Calculated properties

- α-cristobalite SiO2(101) surface with 4.9 single silanol groups/nm², reaction O-H* + Si(NMe2)4 → O-Si(NMe2)3* + HNMe2 (first ligand exchange), computational cell spanning 1.63 nm^2: r2SCAN+rVV10 product bond length r(Si–O) for the newly formed bond 1.63 Å